Simulation summary

Be3Cd3SeTe5 (P3m1) / vdW-DF2 / mean atomic volume 30.4 Å3/atom